Simulation summary

Crystal; Space group; Theory; Result
NiV2Se4S2; C2/m; r²SCAN+rVV10; "optical reflectivity R at 450 nm 42 %; optical reflectivity R at 550 nm 41 %; optical reflectivity R at 633 nm 42 %; optical reflectivity R at 650 nm 42 %"
Ba2NpTaO6; C2/m; HSE06; computed minimum direct energy gap 1.61 eV
Sc2Rh3Sn; P-3m1; r2SCAN; "Sc 3d electron count per atom (filled states) 1.8; band center ε_3d − EF of occupied Sc states -2.90 eV; Rh 4d electron count per atom (filled states) 8.5; band center ε_4d − EF of occupied Rh states -2.98 eV; Sn 5s electron count per atom (filled states) 1.3; band center ε_5s − EF of occupied Sn states -8.79 eV"
Al2CS; P-4m2; r²SCAN shifted to the HSE06 gap; "computed absorption edge offset above Eg 1.63 eV; direct absorption onset at α = 10 μm⁻¹ 4.26 eV; direct absorption coefficient at 589 nm 0.00 per μm; η_max of an ideal 0.5 μm thick solar cell (direct transitions only) 2.6 %"